Relaxed structures from a DFT study of Be on In's site next to interstitial H in InP (F-43m)

They can include metastable forms, forms that only their symmetry keeps from distorting, and reference structures, such as a clean host or a free molecule. Many lattices were held, and may come from another functional. Learned potentials proposed many of the starting structures, and made any amorphous part.

A supercell with the defect (1 Be, 1 H, 107 In and 108 P atoms), relaxed in r2SCAN:
217
Lattice="0 0 17.7201 0 17.7203 0 -17.7203 0 0" pbc="T T T"
In -14.79 2.93 0
In -5.929 11.792 -0.001
In -0.004 11.82 0.005
In -5.901 17.716 0.004
H -0.823 16.898 0.821
P -16.372 1.35 1.28
P -10.334 1.479 1.476
P -4.416 1.485 1.461
P -13.307 4.413 1.47
P -7.38 4.429 1.473
P -1.469 4.442 1.468
P -16.241 7.386 1.475
P -10.349 7.372 1.475
P -4.428 7.38 1.475
P -13.291 10.34 1.474
P -7.4 10.321 1.482
P -1.477 10.336 1.477
P -16.236 13.304 1.462
P -10.34 13.293 1.475
P -4.463 13.257 1.496
P -7.384 16.243 1.477
P -13.279 16.252 1.468
P -1.641 16.079 1.641
In -14.827 0.016 2.852
In -17.705 2.894 2.852
In -11.825 2.945 2.95
In -5.9 2.955 2.945
In -14.775 5.896 2.95
In -14.765 11.82 2.945
In -8.861 0.002 2.954
In -3.021 0.033 3.02
In -8.864 5.899 2.951
In -2.951 5.904 2.951
In -5.912 8.848 2.954
In -17.718 8.859 2.954
In -11.822 8.857 2.951
In -8.873 11.809 2.954
In -2.96 11.793 2.961
In -17.688 14.7 3.021
In -11.817 14.77 2.951
In -5.927 14.76 2.961
P -13.336 1.459 4.383
P -7.378 1.477 4.425
P -1.462 1.484 4.416
P -16.262 4.384 4.383
P -10.345 4.422 4.426
P -4.428 4.429 4.428
P -13.298 7.375 4.426
P -7.389 7.374 4.433
P -1.475 7.38 4.428
P -16.243 10.342 4.426
P -10.347 10.331 4.433
P -4.439 10.323 4.439
P -13.292 13.293 4.428
P -7.397 13.281 4.439
P -10.34 16.246 4.428
P -16.236 16.258 4.416
P -1.495 13.257 4.463
P -4.462 16.225 4.462
In -11.839 0.004 5.88
In -5.928 0 5.928
In -14.775 2.946 5.887
In -8.861 2.951 5.902
In -2.944 2.955 5.9
In -17.716 5.882 5.881
In -11.816 5.904 5.905
In -5.909 5.899 5.909
In -2.954 8.848 5.912
In -14.77 8.859 5.902
In -8.866 8.855 5.907
In -11.821 11.811 5.909
In -5.913 11.807 5.913
In 0.001 11.792 5.928
In -14.765 14.775 5.9
In -8.873 14.766 5.912
In -2.96 14.76 5.927
In -0.004 17.716 5.9
P -16.246 1.474 7.377
P -10.347 1.47 7.37
P -4.425 1.477 7.377
P -13.298 4.422 7.372
P -7.385 4.422 7.385
P -1.473 4.429 7.38
P -16.25 7.373 7.371
P -10.341 7.379 7.386
P -4.433 7.374 7.389
P -13.298 10.335 7.385
P -7.39 10.33 7.39
P -1.481 10.321 7.4
P -16.243 13.295 7.378
P -10.346 13.288 7.389
P -4.439 13.281 7.397
P -13.291 16.247 7.38
P -7.399 16.239 7.399
P -1.477 16.243 7.384
In -14.767 0.003 8.856
In -8.871 0.004 8.871
In -2.954 0.003 8.861
In -17.718 2.953 8.856
In -11.815 2.954 8.853
In -5.901 2.951 8.861
In -14.767 5.905 8.854
In -8.86 5.901 8.86
In -2.951 5.899 8.864
In -17.717 8.849 8.872
In -11.82 8.86 8.86
In -5.907 8.855 8.866
In -14.77 11.819 8.862
In -8.866 11.813 8.866
In -2.954 11.809 8.872
In -17.718 14.766 8.861
In -11.822 14.769 8.863
In -5.912 14.766 8.872
P -13.289 1.478 10.333
P -7.37 1.47 10.347
P -1.475 1.479 10.334
P -16.242 4.431 10.333
P -10.336 4.426 10.336
P -4.426 4.422 10.345
P -13.294 7.384 10.336
P -7.386 7.379 10.341
P -1.475 7.371 10.349
P -16.25 10.35 10.348
P -10.341 10.335 10.341
P -4.432 10.331 10.346
P -13.298 13.294 10.345
P -7.389 13.288 10.346
P -1.475 13.292 10.34
P -16.241 16.245 10.334
P -10.349 16.246 10.348
P -4.428 16.246 10.34
In -17.709 0.011 11.809
In -11.827 0.005 11.826
In -5.88 0.004 11.839
In -2.949 2.945 11.825
In -14.762 2.958 11.808
In -8.853 2.954 11.815
In -17.715 5.894 11.827
In -11.812 5.908 11.812
In -5.905 5.904 11.816
In -14.766 8.866 11.815
In -8.86 8.86 11.819
In -2.951 8.857 11.821
In -17.716 11.84 11.839
In -11.816 11.815 11.816
In -5.909 11.812 11.821
In -14.776 14.771 11.825
In -8.864 14.769 11.821
In -2.951 14.769 11.816
P -16.234 1.486 13.284
P -10.332 1.478 13.289
P -4.382 1.458 13.337
P -13.286 4.434 13.286
P -7.372 4.422 13.298
P -1.47 4.413 13.307
P -16.242 7.387 13.289
P -10.336 7.384 13.294
P -4.426 7.375 13.298
P -13.298 10.348 13.298
P -7.385 10.335 13.298
P -1.473 10.34 13.291
P -16.262 13.338 13.337
P -10.345 13.294 13.298
P -4.428 13.292 13.292
P -7.38 16.247 13.291
P -13.307 16.25 13.307
P -1.469 16.252 13.279
In -14.79 0 14.79
In -8.857 0.003 14.767
In -2.851 0.016 14.827
In -5.887 2.946 14.774
In 0 2.929 14.791
In -11.808 2.958 14.762
In -14.762 5.912 14.762
In -8.853 5.905 14.766
In -2.95 5.895 14.775
In -17.718 8.864 14.767
In -11.815 8.867 14.766
In -5.902 8.859 14.769
In -14.775 11.833 14.774
In -8.862 11.819 14.769
In -2.945 11.821 14.765
In -11.825 14.771 14.775
In -5.9 14.775 14.765
In -17.706 14.869 14.827
P -13.284 1.486 16.234
P -7.377 1.474 16.246
P -16.235 4.436 16.234
P -10.333 4.431 16.242
P -13.289 7.388 16.242
P -1.475 7.386 16.241
P -16.246 10.343 16.246
P -4.425 10.342 16.242
P -7.378 13.295 16.243
P -1.462 13.304 16.236
P -10.334 16.245 16.241
P -4.416 16.258 16.236
P -4.382 4.383 16.262
P -7.37 7.373 16.25
P -10.347 10.35 16.25
P -13.336 13.337 16.261
P -1.277 1.346 16.374
P -16.372 16.441 16.371
Be -17.347 0.369 17.352
In -11.809 0.011 17.709
In -2.85 2.893 17.704
In -8.857 2.953 17.717
In -17.709 5.911 17.709
In -11.827 5.894 17.715
In -5.88 5.881 17.716
In -8.871 8.849 17.716
In -14.767 8.864 17.717
In -2.954 8.859 17.717
In -11.839 11.84 17.716
In -3.021 14.699 17.688
In -8.862 14.766 17.718
In -14.827 14.869 17.704

A supercell with the defect (1 Be, 107 In and 108 P atoms, charge -1), relaxed in r2SCAN:
216
Lattice="0 0 17.7201 0 17.7203 0 -17.7203 0 0" pbc="T T T"
In -11.826 0 0
In -5.894 0 0
In -14.85 2.871 0.027
In -8.86 2.949 0
In -11.838 5.883 0.003
In 0 5.894 0
In -14.771 8.86 0
In -8.86 8.861 0
In -2.949 8.86 0
In -5.882 11.838 0.004
In 0 11.826 0
In -8.86 14.771 0
In -2.87 14.851 0.027
Be -17.717 17.718 0.004
P -16.424 1.298 1.296
P -1.297 16.425 1.296
P -10.34 1.476 1.476
P -4.414 1.473 1.473
P -13.33 4.39 1.461
P -7.378 4.425 1.476
P -1.473 4.414 1.473
P -16.244 7.381 1.476
P -10.346 7.374 1.471
P -4.424 7.378 1.476
P -13.296 10.343 1.475
P -7.374 10.347 1.471
P -1.476 10.34 1.476
P -16.248 13.308 1.472
P -10.343 13.296 1.475
P -4.39 13.331 1.46
P -13.308 16.248 1.472
P -7.381 16.245 1.476
In -14.85 0.03 2.87
In -8.86 0 2.949
In -17.693 2.871 2.871
In -11.83 2.949 2.948
In -5.891 2.943 2.944
In -14.772 5.891 2.948
In -8.859 5.902 2.948
In -2.943 5.891 2.943
In -11.819 8.862 2.948
In -5.901 8.859 2.948
In 0 8.861 2.949
In -14.778 11.83 2.942
In -8.862 11.819 2.948
In -2.949 11.83 2.948
In -11.83 14.778 2.943
In -5.89 14.772 2.948
In -0.029 14.851 2.87
In -2.87 17.694 2.87
P -13.33 1.462 4.39
P -7.378 1.475 4.425
P -1.472 1.473 4.414
P -16.259 4.391 4.39
P -10.342 4.425 4.425
P -4.428 4.429 4.428
P -13.296 7.378 4.425
P -7.382 7.383 4.426
P -1.475 7.378 4.425
P -16.245 10.343 4.424
P -10.338 10.338 4.426
P -4.425 10.343 4.425
P -13.292 13.292 4.428
P -7.378 13.296 4.425
P -1.461 13.33 4.39
P -16.248 16.248 4.413
P -10.343 16.245 4.424
P -4.39 16.26 4.39
In -11.838 0.004 5.882
In 0 0 5.894
In -14.772 2.949 5.89
In -8.859 2.949 5.901
In -2.943 2.944 5.891
In -17.717 5.883 5.883
In -11.815 5.906 5.905
In -5.905 5.905 5.905
In -14.772 8.862 5.901
In -8.86 8.86 5.901
In -2.949 8.859 5.901
In -11.816 11.816 5.904
In -5.906 11.815 5.905
In -0.004 11.838 5.882
In -14.778 14.778 5.89
In -8.862 14.772 5.901
In -2.949 14.772 5.89
In -5.883 17.717 5.883
P -16.244 1.476 7.38
P -10.346 1.471 7.374
P -4.424 1.475 7.378
P -13.296 4.425 7.378
P -7.382 4.426 7.383
P -1.475 4.425 7.378
P -16.25 7.374 7.374
P -10.337 7.383 7.383
P -4.426 7.382 7.383
P -13.294 10.338 7.382
P -7.383 10.337 7.383
P -1.471 10.347 7.374
P -16.245 13.296 7.378
P -10.338 13.294 7.382
P -4.425 13.296 7.378
P -13.296 16.245 7.378
P -7.374 16.25 7.374
P -1.476 16.245 7.38
In -14.771 0 8.86
In -8.86 0 8.86
In -2.949 0 8.86
In -11.819 2.949 8.862
In -5.901 2.948 8.859
In 0 2.949 8.86
In -14.772 5.902 8.861
In -8.86 5.901 8.86
In -2.948 5.901 8.859
In -11.819 8.86 8.86
In -5.901 8.86 8.86
In 0 8.86 8.86
In -14.772 11.819 8.859
In -8.86 11.819 8.86
In -2.949 11.819 8.861
In -11.819 14.772 8.859
In -5.901 14.772 8.861
In 0 14.771 8.86
P -13.296 1.476 10.342
P -7.373 1.47 10.347
P -1.476 1.476 10.34
P -16.245 4.425 10.342
P -10.337 4.426 10.338
P -4.424 4.424 10.343
P -13.294 7.383 10.338
P -7.383 7.383 10.337
P -1.47 7.373 10.347
P -16.25 10.347 10.346
P -10.337 10.337 10.337
P -4.426 10.338 10.338
P -13.296 13.296 10.342
P -7.382 13.294 10.338
P -1.475 13.296 10.342
P -16.245 16.245 10.34
P -10.346 16.25 10.346
P -4.424 16.245 10.342
In -5.882 0.004 11.839
In 0 0 11.826
In -14.777 2.943 11.829
In -8.861 2.949 11.819
In -2.948 2.948 11.832
In -11.815 5.905 11.815
In -5.905 5.905 11.815
In -0.004 5.882 11.838
In -14.772 8.859 11.819
In -8.86 8.86 11.819
In -2.949 8.861 11.819
In -17.717 11.838 11.838
In -11.815 11.815 11.815
In -5.905 11.816 11.816
In -14.772 14.772 11.83
In -8.859 14.772 11.819
In -2.943 14.778 11.83
In -11.838 17.717 11.838
P -16.248 1.473 13.307
P -10.342 1.475 13.296
P -4.388 1.459 13.332
P -13.292 4.428 13.292
P -7.377 4.424 13.296
P -1.459 4.389 13.332
P -16.245 7.378 13.296
P -10.337 7.382 13.294
P -4.424 7.377 13.296
P -13.296 10.342 13.296
P -7.382 10.338 13.294
P -1.475 10.342 13.296
P -16.26 13.331 13.33
P -10.342 13.296 13.295
P -4.428 13.292 13.292
P -7.378 16.245 13.296
P -1.473 16.248 13.307
P -13.33 16.26 13.33
In -8.86 0 14.771
In -11.829 2.943 14.777
In -5.889 2.948 14.773
In -14.777 5.891 14.777
In -8.861 5.901 14.772
In -2.948 5.889 14.772
In -11.819 8.859 14.771
In -5.901 8.861 14.772
In 0 8.86 14.771
In -14.772 11.83 14.771
In -8.859 11.819 14.771
In -2.943 11.829 14.777
In -11.83 14.772 14.771
In -5.891 14.777 14.777
In -2.868 0.028 14.852
In -0.028 2.869 14.852
In -17.693 14.851 14.85
In -14.85 17.693 14.85
P -13.306 1.473 16.247
P -7.38 1.476 16.245
P -16.247 4.414 16.248
P -10.342 4.424 16.245
P -13.296 7.378 16.245
P -7.374 7.374 16.25
P -1.475 7.38 16.245
P -16.244 10.34 16.244
P -10.346 10.347 16.249
P -4.424 10.342 16.245
P -7.378 13.296 16.245
P -1.472 13.307 16.248
P -10.34 16.245 16.244
P -4.414 16.248 16.248
P -4.389 4.389 16.261
P -13.33 13.331 16.259
P -1.293 1.293 16.428
P -16.425 16.425 16.423
In -2.869 2.869 17.693
In -5.882 5.882 17.716
In -11.838 11.838 17.716
In -14.851 14.851 17.69
